Simulation summary

BaSr2In6 (P6/mmm) | r²SCAN | formation energy from the elements: -0.56 eV/atom